Compound; Theory; Remark; Result
AlₓGa₁₋ₓSb (x = 0.375)–GaSb heterointerface, (001) orientation, at the in-plane lattice constant of GaSb; HSE06+SOC; -; "electron barrier from the first layer into the second -0.305 eV; hole barrier from the first layer into the second -0.164 eV; calculated first layer's gap 1.058 eV; calculated second layer's gap 0.589 eV"
R-3m AgScO2(0001) on F-43m BN(110); r²SCAN+rVV10; -; "work of separation 1.08 J/m²; shortest distance across 2.09 Å; interface dipole -0.79 eV"
ScAs/β-Ga₂O₃ (100) metal-semiconductor junction; r²SCAN; -; interface energy -1.30 J/m²
Pt₃Sn/AlSb (110) metal-semiconductor junction; r²SCAN with HSE06 band edges; this method failed its lab check; "electron barrier 0.96 eV; hole barrier 0.61 eV"